DFT results

V₂IrRh (Cmmm), under +1.8% shear between [100] and [001] by r2SCAN → average nearest-neighbour interatomic distance 2.474 Å, d_min(Ir–first shell) 2.613 Å, maximum distance from Ir to its first-shell neighbors 2.916 Å
ordered BiOCl₀.₅Br₀.₅, 2D form, under an in-plane biaxial strain of -1% by r2SCAN → average nearest-neighbour interatomic distance 2.581 Å, thickness between the outermost atoms 5.587 Å, d_min(Bi–first shell) 2.311 Å, maximum distance from Bi to its first-shell neighbors 2.312 Å
ordered In₀.₃Ga₀.₃Al₀.₄P₀.₆As₀.₄ (Cm), cell parameters taken from In₃Ga₃Al₄P₆Sb₄ by r2SCAN → average nearest-neighbour interatomic distance 2.500 Å, average distance from the As site to its 4 nearest neighbors 2.569 Å
In2AgP (Cmcm), on the lattice of Na2AgP by PBEsol → average nearest-neighbour interatomic distance 2.724 Å, average distance from the In site to its 15 nearest neighbors 3.301 Å
Pb2ZnSn3S6 (C2/m), on the lattice of Pb2CdSn3S6 by PBEsol → average nearest-neighbour interatomic distance 2.634 Å, average distance from the Zn site to its 6 nearest neighbors 2.670 Å
Sc₅C (R3̄m), under +1.5% shear between [112̄0] and [11̄00] by r2SCAN → average nearest-neighbour interatomic distance 2.772 Å, d_min(C–first shell) 2.271 Å, maximum distance from C to its first-shell neighbors 2.286 Å
Hf₂InTe₄ (P2/m), +3% strain along [010], no Poisson relaxation by r2SCAN → average nearest-neighbour interatomic distance 2.975 Å, d_min(In–first shell) 3.406 Å, maximum distance from In to its first-shell neighbors 3.496 Å
V₅CoGe₂ (P4̄m2), cell parameters taken from V₅CoSi₂ by r2SCAN → average nearest-neighbour interatomic distance 2.372 Å, average distance from the Ge site to its 12 nearest neighbors 2.581 Å
Al₂Te₅ (C2/c), cell parameters taken from In₂Te₅ by rVV10 → average nearest-neighbour interatomic distance 2.718 Å, average distance from the Al site to its 4 nearest neighbors 2.720 Å
Cs₂PdHg₂Cl₈ (C2/m), cell parameters taken from Tl₂PdHg₂Cl₈ by r²SCAN+rVV10 → average nearest-neighbour interatomic distance 2.478 Å, average distance from the Cs site to its 10 nearest neighbors 3.390 Å
Se₂S (P1), biaxially strained by -3.6% in the (001) plane, cell otherwise fixed by HSE06+D3 → average nearest-neighbour interatomic distance 2.206 Å, d_min(S–first shell) 2.180 Å, maximum distance from S to its first-shell neighbors 2.187 Å
indium monotelluride, 2D form by r2SCAN → average nearest-neighbour interatomic distance 2.824 Å, thickness between the outermost atoms 5.544 Å, unit-cell edge length a 4.335 Å, average distance from the Te site to its 3 nearest neighbors 2.856 Å
HgInPS (R3m), cell parameters taken from HgInPSe by r2SCAN → average nearest-neighbour interatomic distance 2.533 Å, average distance from the S site to its 4 nearest neighbors 2.664 Å
CuPbMg₂O₄ (Pmm2), cell parameters taken from CdPbMg₂O₄ by r²SCAN+rVV10 → average nearest-neighbour interatomic distance 2.062 Å, average distance from the Cu site to its 4 nearest neighbors 2.033 Å
MnIr₃Al₂ (P3̄m1), +−+− spin arrangement by PBEsol → average nearest-neighbour interatomic distance 2.582 Å
MgCd₂Te₃ (C2), under +3% shear between [100] and [010] by PBEsol → average nearest-neighbour interatomic distance 2.820 Å, d_min(Te–first shell) 2.807 Å, maximum distance from Te to its first-shell neighbors 2.844 Å
Ni₄V₂Ge₅ (Ibam), +2% strain along [100], no Poisson relaxation by r2SCAN → average nearest-neighbour interatomic distance 2.405 Å, d_min(Ge–first shell) 2.340 Å, maximum distance from Ge to its first-shell neighbors 2.662 Å
Al₂Te₂S₃ (C2/m), cell parameters taken from Ga₂Te₂S₃ by HSE06+D3 → average nearest-neighbour interatomic distance 2.431 Å, average distance from the Al site to its 4 nearest neighbors 2.370 Å
Ti₂V₂C₃ (C2/m), biaxially strained by -2.25% in the (001) plane, cell otherwise fixed by r2SCAN → average nearest-neighbour interatomic distance 2.019 Å, d_min(C–first shell) 1.982 Å, maximum distance from C to its first-shell neighbors 2.137 Å
YIn₂Ga₆ (P6/mmm) by PBEsol (remark: doubtful) → average nearest-neighbour interatomic distance 2.780 Å, unit-cell edge length a 8.002 Å, lattice parameter c 3.262 Å
PbCu₂O₃ (Cmmm), cell parameters taken from CaCu₂O₃ by r2SCAN → average nearest-neighbour interatomic distance 1.962 Å, average distance from the Pb site to its 8 nearest neighbors 2.531 Å
LiCrTe₂ (P3̄m1), two-up, one-down spin sequence by PBEsol → average nearest-neighbour interatomic distance 2.767 Å
ordered CaMg₀.₂₅Zn₀.₇₅Ge (Imm2), cell parameters taken from Ba₄MgZn₃Ge₄ by PBEsol → average nearest-neighbour interatomic distance 2.817 Å, average distance from the Ca site to its 12 nearest neighbors 3.516 Å
Mo₃Co₄Sn₂ (P3̄m1), under +2.25% shear between [11̄00] and [0001] by r2SCAN → average nearest-neighbour interatomic distance 2.616 Å, d_min(Mo–first shell) 2.613 Å, maximum distance from Mo to its first-shell neighbors 3.094 Å